WC predicts that CoNi3Ge2Si2 (Pm, no. 6) has a mean density of states in a window of roughly ±0.2 eV centred on E_F of 0.281 states/eV per atom.
DFT-r2SCAN gives GeHf2O6 (C222) (-1% biaxial strain in the (100) plane) (remark: doubtful) a direction-averaged hole mass m_h (harmonic mean) of 2.829 m_e.
HSE03 predicts that ZrTi3O8 (P2, no. 3) (-0.8% uniaxial strain along [001]) has a calculated lowest direct bandgap of 4.162 eV.
DFT-r2SCAN gives cubic LaAlO3 (Pm-3m) (+1.6% uniaxial strain along [111], other dimensions held) an avg. NN distance r_NN of 2.057 Å, a min. Al–1NN distance of 1.902 Å and a maximum first-shell Al–neighbour separation r_max of 1.902 Å.